{"formula": "In-Ga-Zn oxide (amorphous, 3:1:1 metal atomic ratio)", "case": "In atom (bonded to 7 O; 3.68 Å from the defect) at an O vacancy with one H 4.0 Å away (charge -1; as H on metal; the missing O was bonded to 2 In and 2 Zn; the metals nearest to the vacant site are Ga at 1.6 Å, In at 1.6 Å, Zn at 2.1 Å, Ga at 3.2 Å and Zn at 3.4 Å)", "xc": "r2SCAN", "remark": "not checked against measurements; a learned potential made the glass; it may ionize in a larger cell; metals trap two of the electrons, and in HSE06 such forms are almost never as stable as charge +1; without the cell's charged background, about 0.2 eV higher per unit of positive charge; with the core hole its sign may differ", "initial-state In 1s binding-energy shift (relative to its element's mean in the defect-free film) [eV]": 0.20, "initial-state In 1s binding-energy shift (relative to the same atom without the defect) [eV]": -0.04}
{"formula": "CO-precovered Ru(0001) (9.8 CO per nm²) with adsorbed C₂H₅", "case": "supercell area of 1.02 nm²", "xc": "optB88-vdW//rev-vdW-DF2", "remark": "the same calculation in rev-vdW-DF2 missed its lab check on clean surfaces", "formation energy (against CH4(g) and H2(g)) [eV]": 1.01, "change in adsorption energy from the clean surface (positive if weaker) [eV]": 0.19}
{"formula": "gas-phase dissociative electron attachment e⁻ + MnCp(CO)(CNMe) → MnCp(CNMe)⁻ + CO", "case": "CNMe: methyl isocyanide", "xc": "ωB97M-V//ωB97X-D3(BJ)", "remark": "not checked against measurements; far from the other functionals; a ground state's spin is unsure; spin-contaminated", "thermochemical threshold energy at 0 K [eV]": 0.35}
{"formula": "bixbyite In₂O₃", "sg": "Ia-3, #206", "case": "defect pair of a nitrogen atom occupying an oxygen lattice site and a zinc atom occupying an indium lattice site (N_O–Zn_In), charge +3, spin 1/2, on the In site with 6 O at a mean 2.19 Å, about C1 symmetry, nucleus: In with 6 O at 2.12 to 2.31 Å, 3.39 Å from the atom with the most spin", "xc": "HSE06", "quadrupole coupling eQVzz/h of ¹¹⁵In [MHz]": 178, "field-gradient asymmetry η": 0.40, "net spin on the atom (in its Voronoi cell) [electrons]": 0.006, "net s spin on the atom (in its PAW sphere) [electrons]": 0.002, "net p spin on the atom (in its PAW sphere) [electrons]": 0.003, "net d spin on the atom (in its PAW sphere) [electrons]": 0.002}
{"formula": "adsorbed O atom on N(CH₃)₂-precovered Mo(321), N(CH₃)₂ precoverage 3.6 × 10¹⁴ cm⁻²", "case": "supercell area of 1.11 nm²", "xc": "r2SCAN+rVV10//rev-vdW-DF2", "remark": "the same calculation in rev-vdW-DF2 missed its lab check on clean surfaces", "formation energy (against H2O(g) and H2(g)) [eV]": -1.84, "change in adsorption energy from the clean surface (positive if weaker) [eV]": 0.11}
{"formula": "SnF₃-NHSn(OH)₃ + HF₂⁻ reaction in water (Sn–N cleavage, cluster model of an oxidized Sn nitride surface)", "case": "3 additional explicit H₂O, etchant at 1 mol L⁻¹, path starting with binding of the new group at the metal center", "xc": "ωB97M-V/SMD//B3LYP-D4", "remark": "this method missed its lab check; includes the metal's uptake of water; the metal may hold too few waters; forms with a further bridge, which can be much lower, were left out", "electronic energy of the reactant complex relative to the separated reactants [kJ/mol]": -249.2, "electronic energy of the first transition state relative to the separated reactants (Sn-F forms and H transfer) [kJ/mol]": -215.5, "electronic energy of the first intermediate relative to the separated reactants (with the bond whole and a new group other than water on the metal) [kJ/mol]": -300.9, "electronic energy of the second transition state relative to the separated reactants (Sn-F forms, Sn-O breaks and H transfer) [kJ/mol]": -245.6, "electronic energy of the second intermediate relative to the separated reactants (with the bond whole and a new group other than water on the metal) [kJ/mol]": -328.3, "electronic energy of the third transition state relative to the separated reactants (Sn-O forms, Sn-N breaks and H transfer) [kJ/mol]": -215.1}
{"formula": "BeTe", "sg": "F-43m", "case": "in tension along [110], other stresses relaxed", "xc": "PBEsol", "true tensile stress (at 1% tensile strain) [GPa]": 1.01, "true tensile stress (at 2.5% tensile strain) [GPa]": 2.42, "true tensile stress (at 5% tensile strain) [GPa]": 4.49, "true tensile stress (at 7.5% tensile strain) [GPa]": 6.27, "true tensile stress (at 10% tensile strain) [GPa]": 7.77, "true tensile stress (at 12.5% tensile strain) [GPa]": 9.01}
{"formula": "GaSb", "sg": "F-43m, #216", "case": "uniaxial tension along [111] superimposed on a constant hydrostatic pressure of 8 GPa, other stress components relaxed, stress and strain relative to the hydrostatic state", "xc": "r2SCAN", "transverse strain (perpendicular to the load and to [1-10], at 15% tensile strain) [%]": -3.0, "transverse strain (perpendicular to the load and to [1-10], at 17.5% tensile strain) [%]": -3.5, "transverse strain (perpendicular to the load and to [1-10], at 20% tensile strain) [%]": -4.3, "transverse strain (perpendicular to the load and to [1-10], at 22.5% tensile strain) [%]": -5.0, "transverse strain (perpendicular to the load and to [1-10], at 25% tensile strain) [%]": -6.3}